## Cl₂La₂Se in R-3m
r²SCAN results
London magnetic penetration depth of the defect-free crystal (r2SCAN plus any SOC correction): 77 nm
coherence length ξ of the defect-free superconductor from r2SCAN, with any correction for spin-orbit interaction: 697 nm
r2SCAN λ⟨ω²⟩ with spin-orbit correction where applied: 65 meV²
Allen-Dynes logarithmic average frequency ωln (r2SCAN, any SOC correction included): 9.4 meV

## RuSc₂Si₂ in C2/m
r²SCAN results
London magnetic penetration depth of the defect-free crystal (r2SCAN plus any SOC correction): 114 nm
coherence length ξ of the defect-free superconductor from r2SCAN, with any correction for spin-orbit interaction: 377 nm
r2SCAN λ⟨ω²⟩ with spin-orbit correction where applied: 301 meV²
Allen–Dynes logarithmic average frequency: 22.1 meV

## ScPdCu4 in F-43m
r²SCAN results
London magnetic penetration depth of the defect-free crystal (r2SCAN plus any SOC correction): 47 nm
coherence length ξ of the defect-free superconductor from r2SCAN, with any correction for spin-orbit interaction: 2656 nm
electron–phonon coupling constant times mean square phonon energy: 150.2 meV²
Allen-Dynes logarithmic average frequency ωln (r2SCAN, any SOC correction included): 17.3 meV

## Heusler InPd₂Sc in Fm-3m
r²SCAN results
London magnetic penetration depth of the defect-free crystal (r2SCAN plus any SOC correction): 40 nm
coherence length ξ of the defect-free superconductor from r2SCAN, with any correction for spin-orbit interaction: 1727 nm
r2SCAN λ⟨ω²⟩ with spin-orbit correction where applied: 68 meV²
Allen-Dynes logarithmic average frequency ωln (r2SCAN, any SOC correction included): 9.3 meV
Jd (clean limit): 3.6 MA/cm²

## Rh₇Si₆Zr₄ in Im-3m
r²SCAN results
London magnetic penetration depth of the defect-free crystal (r2SCAN plus any SOC correction): 114 nm
coherence length ξ of the defect-free superconductor from r2SCAN, with any correction for spin-orbit interaction: 1148 nm
r2SCAN λ⟨ω²⟩ with spin-orbit correction where applied: 192 meV²
Allen–Dynes logarithmic average frequency: 17.8 meV

## NTi₃Zn in Cmcm
r²SCAN results
London magnetic penetration depth of the defect-free crystal (r2SCAN plus any SOC correction): 71 nm
coherence length ξ of the defect-free superconductor from r2SCAN, with any correction for spin-orbit interaction: 834 nm
r2SCAN λ⟨ω²⟩ with spin-orbit correction where applied: 369 meV²
Allen-Dynes logarithmic average frequency ωln (r2SCAN, any SOC correction included): 25.1 meV

## Zr2NbC2 in C2/m
r²SCAN results
London magnetic penetration depth of the defect-free crystal (r2SCAN plus any SOC correction): 71 nm
coherence length ξ of the defect-free superconductor from r2SCAN, with any correction for spin-orbit interaction: 554 nm
r2SCAN λ⟨ω²⟩ with spin-orbit correction where applied: 593 meV²
Allen-Dynes logarithmic average frequency ωln (r2SCAN, any SOC correction included): 26.2 meV
thermodynamic critical magnetic field at 0 K: 7 mT

## LaCuGe2 in Cmcm
r²SCAN results
London magnetic penetration depth of the defect-free crystal (r2SCAN plus any SOC correction): 65 nm
coherence length ξ of the defect-free superconductor from r2SCAN, with any correction for spin-orbit interaction: 2780 nm
r2SCAN λ⟨ω²⟩ with spin-orbit correction where applied: 84 meV²
Allen-Dynes logarithmic average frequency ωln (r2SCAN, any SOC correction included): 11.7 meV